DFT results

Q: What does PBE give for InAuS$_{3}$ (Cc)?
A: The calculated band-gap energy is 1.28 eV.